{"formula": "rhombohedral Sc3MnNi8", "sg": "R3m, #160", "xc": "r2SCAN meta-GGA", "magnetic moment [Bohr magnetons per atom]": 0.5}
{"formula": "rhombohedral Ge8Te7Se", "sg": "R3m, #160", "xc": "r²SCAN+rVV10", "magnetic moment [Bohr magnetons per atom]": 0.0}
{"formula": "tetragonal CuMg2GaS4", "sg": "I-42m, #121", "xc": "HSE06 hybrid DFT", "magnetic moment [Bohr magnetons per atom]": 0.0}
{"formula": "tetragonal ScPb", "sg": "I41/amd, #141", "xc": "r2SCAN meta-GGA", "magnetic moment [Bohr magnetons per atom]": 0.0}
{"formula": "monoclinic La4ZrN5", "sg": "C2/m, #12", "xc": "r2SCAN meta-GGA", "magnetic moment [Bohr magnetons per atom]": 0.0}
{"formula": "tetragonal SrBi2Ta2O9", "xc": "r2SCAN meta-GGA", "magnetic moment [Bohr magnetons per atom]": 0.0}
{"formula": "orthorhombic MgTe2O5", "sg": "Pbcn, #60", "xc": "r2SCAN meta-GGA", "magnetic moment [Bohr magnetons per atom]": 0.0}
{"formula": "orthorhombic UAl", "sg": "Cmcm, #63", "xc": "r2SCAN meta-GGA", "magnetic moment [Bohr magnetons per atom]": 0.0}